Calculated properties

* trigonal KNaTeBr6 (No. 149), [11-20] axis strained uniaxially by +1%: B3PW91 calculated smallest direct gap 3.725 eV
* tetragonal tungsten digermanide (WGe2) (No. 139), under biaxial strain of -1% in the (001) plane: r²SCAN+rVV10 average volume per atom 14.7 Å^3/atom
* cubic Co3Si (No. 221), (111)-plane biaxial strain: +1.5%, cell clamped out of plane: r²SCAN (remark: doubtful: the run may have ended in a false, metastable or unconverged electronic or spin state) lowest ω_opt(Γ) (< 0 if imaginary) 147.9 cm-1
* tetragonal La2Cr2O3Se2 (No. 139), cell parameters taken from La2Cr2O3S2: LAK density of electronic states g(E) within roughly 0.2 eV on either side of the Fermi level 0.219 states/eV per atom, spin polarization P close to the Fermi level 98.17 %, maximum site-projected spin moment 3.680 Bohr magnetons
* Sr2LuBiO6 (Fm-3m): SevenNet-l3i5+D3(BJ) (machine-learned potential) (remark: doubtful: the cell is unstable against strain in DFT) longitudinal sound speed in the polycrystalline material 5.559 km/s, S-wave velocity of the polycrystalline material 3.091 km/s, Debye characteristic temperature from elastic data 415.6 K
* trigonal ScAlN2 (No. 156), pressure: 10 GPa: r²SCAN (remark: without LO-TO splitting) highest phonon wavenumber at q = 0 (without LO–TO splitting) 729 cm-1
* tetragonal Co4SiGe (No. 123): optB86b-vdW average volume per atom 12.6 Å^3/atom
* Ge7C (Amm2), -1.6% biaxial strain in the (001) plane: HSE12 average volume per atom 19.4 Å^3/atom
* tetragonal CaCdGe (No. 129): PET-MAD-S 1.6 (machine-learned potential) bulk modulus 53 GPa
* monoclinic RbPBr6 (No. 12): r²SCAN average volume per atom 34.7 Å^3/atom
* trigonal VWS2Te2 (No. 156): rVV10 formation energy -0.48 eV/atom
* trigonal CsRb3K2As2 (No. 156), [0001] axis strained uniaxially by +1%: r²SCAN lowest ω_opt(Γ) (< 0 if imaginary) 37.68 cm-1
* orthorhombic MgPb2Sn2Te5 (No. 44): r²SCAN m_e* 0.22 m_0
* triclinic Na2ScInI4Br2 (No. 2): GGA-PBEsol Hill shear modulus 6.14 GPa, Young's modulus (Voigt–Reuss–Hill average) 16.26 GPa, Poisson's ratio (Voigt–Reuss–Hill average) 0.325, longitudinal sound speed in the polycrystalline material 2.421 km/s, S-wave velocity of the polycrystalline material 1.234 km/s
* tetragonal HfTaIn4 (No. 123), under biaxial strain of +1% in the (001) plane: HSE lowest ω_opt(Γ) (< 0 if imaginary) 61.21 cm-1
* hexagonal titanium (Ti) (No. 191): MS2 density of electronic states g(E) within roughly 0.2 eV on either side of the Fermi level 0.794 states/eV per atom, average electron speed at the Fermi level 2.112 10⁵ m/s